Relaxed structures from a DFT study of an ordered monolayer of the carboxylic acid C12H24O3 (R-COOH → RCOO* + H*, R = 11-hydroxyundecyl, H* on a surface anion) on bare AlN(10-10)

They can include metastable forms, forms that only their symmetry keeps from distorting, and reference structures, such as a clean host or a free molecule. Many lattices were held, and may come from another functional. Learned potentials proposed many of the starting structures, and made any amorphous part.

A slab (40 Al, 24 C, 48 H, 40 N and 6 O atoms), relaxed in rev-vdW-DF2 with the first 40 atoms held:
158
Lattice="-13.2937 -1.4621 0 -0.3952 -5.8486 0 0 0 48" pbc="T T F"
N -5.389 -6.379 1
N -13.207 -4.917 1
N -2.651 -4.917 1
N -10.469 -3.455 1
N -7.731 -1.993 1
Al -12.383 -6.46 1.201
Al -9.645 -4.998 1.201
Al -6.907 -3.536 1.201
Al -4.17 -2.074 1.201
Al -1.432 -0.612 1.201
N -10.665 -6.383 1.84
Al -4.295 -5.133 1.763
N -7.927 -4.92 1.84
Al -12.113 -3.671 1.763
Al -1.557 -3.671 1.763
N -5.19 -3.458 1.84
Al -9.376 -2.209 1.763
N -13.008 -1.996 1.84
N -2.452 -1.996 1.84
Al -6.638 -0.747 1.763
N -4.031 -5.627 3.64
N -11.849 -4.165 3.64
N -1.293 -4.165 3.64
N -9.112 -2.703 3.64
N -6.374 -1.241 3.64
Al -10.961 -5.829 3.68
Al -0.405 -5.829 3.68
Al -8.223 -4.367 3.68
Al -5.485 -2.905 3.68
Al -2.747 -1.443 3.68
N -12.045 -7.092 4.535
Al -5.674 -5.846 4.512
N -9.308 -5.63 4.535
Al -2.936 -4.384 4.512
N -6.57 -4.168 4.535
Al -10.754 -2.921 4.512
Al -0.198 -2.921 4.512
N -3.832 -2.706 4.535
Al -8.017 -1.459 4.512
N -1.094 -1.244 4.535
N -5.392 -6.362 6.327
N -13.229 -4.897 6.336
N -2.658 -4.888 6.331
Al -6.85 -3.639 6.343
N -10.483 -3.436 6.326
N -7.749 -1.965 6.348
Al -1.374 -0.723 6.345
Al -12.328 -6.569 6.354
Al -9.587 -5.113 6.35
Al -4.097 -2.193 6.35
Al -7.033 -6.559 7.21
N -10.677 -6.356 7.228
Al -4.299 -5.103 7.213
N -7.928 -4.886 7.245
Al -12.135 -3.641 7.223
N -5.213 -3.433 7.239
Al -9.42 -2.181 7.223
N -13.042 -1.965 7.241
N -2.45 -1.976 7.244
Al -1.566 -3.657 7.265
N -4.013 -5.634 8.999
N -11.844 -4.164 9.001
Al -13.645 -7.29 9.078
Al -10.963 -5.849 9.092
Al -8.265 -4.395 9.067
N -1.305 -4.179 9.132
Al -5.419 -2.906 9.062
N -9.126 -2.726 9.079
Al -2.766 -1.49 9.06
N -6.353 -1.249 9.067
Al -8.098 -1.326 9.651
N -12.043 -7.082 9.89
Al -5.626 -5.842 9.874
N -9.306 -5.632 9.893
Al -13.43 -4.406 9.926
Al -3.02 -4.315 9.91
N -6.559 -4.192 9.891
Al -10.845 -2.849 9.901
N -3.834 -2.696 9.918
N -1.073 -1.292 9.912
H -6.688 -3.931 10.881
H -1.216 -0.978 10.883
O -10.841 -3.538 11.647
O -5.183 -5.976 11.657
O -3.094 -5.08 11.661
O -12.865 -4.565 11.696
C -4.056 -5.722 12.217
C -11.706 -4.305 12.191
H -10.674 -6.764 12.422
H -9.368 -5.618 12.733
H -2.876 -2.322 12.675
C -10.263 -6.08 13.185
H -1.521 -1.377 13.327
H -8.789 -2.78 13.43
C -11.31 -4.984 13.472
C -2.564 -1.688 13.526
C -3.462 -0.434 13.591
H -12.202 -5.432 13.93
H -7.507 -1.639 13.895
H -1.58 -4.18 13.979
H -4.449 -0.702 13.996
H -3.395 -5.525 14.242
H -10.883 -4.231 14.16
C -8.457 -2.098 14.238
C -9.906 -6.856 14.45
H -7.436 -4.701 14.602
C -2.635 -2.492 14.825
C -1.554 -3.567 14.902
H -0.57 -3.062 14.891
H -3.639 -2.953 14.911
H -10.429 -1.477 14.857
H -9.547 -6.154 15.23
H -6.185 -3.576 15.16
H -0.174 -0.252 15.183
C -7.17 -4.009 15.427
C -8.215 -2.896 15.521
H -2.54 -1.811 15.692
H -9.177 -3.344 15.844
H -5.837 -0.756 15.907
H -12.833 -6.458 16.096
C -0.516 -5.519 16.126
C -1.631 -4.473 16.133
H -2.617 -4.975 16.179
H -12.276 -3.614 16.267
H -7.916 -2.197 16.329
H -5.014 -5.478 16.537
C -6.016 -5.904 16.738
C -7.059 -4.789 16.74
H -8.047 -5.226 16.983
H -1.577 -3.866 17.056
H -11.008 -5.501 17.172
C -12.227 -3.07 17.231
H -4.8 -2.663 17.181
H -11.288 -2.482 17.187
H -1.063 -1.213 17.332
C -0.116 -0.641 17.309
H -6.836 -4.083 17.564
H -3.558 -1.598 17.863
C -4.579 -1.989 18.029
H -9.489 -1.599 18.094
C -5.583 -0.836 18.054
C -10.934 -5.03 18.173
H -9.993 -4.451 18.178
H -6.595 -1.22 18.283
H -0.08 -0.073 18.258
H -13.063 -4.674 18.419
C -12.126 -4.089 18.367
H -5.723 -5.988 18.875
O -9.347 -1.188 18.969
C -10.834 -6.133 19.219
O -3.627 -3.876 19.154
H -11.79 -6.69 19.28
H -12.033 -3.561 19.335
C -4.584 -2.807 19.306
H -5.597 -3.218 19.491
H -3.617 -4.403 19.973
H -10.633 -5.708 20.215
H -4.317 -2.169 20.171
